* CoPd3Ni4 [P4/mmm]: DFT-PBEsol net magnetic moment μ 0.7 μ_B/atom
* PtRhB2 [I-4m2], at 4.5 GPa: DFT (LDA) N(E) within ~0.2 eV of E_F 0.476 states/eV per atom, mean Fermi speed 4.795 10⁵ m/s
* titanium zinc silicide (TiZn2Si) [P4/mmm], (001)-plane biaxial strain: +1%: SOGGA average volume per atom 14 A^3/atom
* TaRhPtMn intermetallic [I-4m2]: MACE-MPA-0 (machine-learned potential) K_0 207 GPa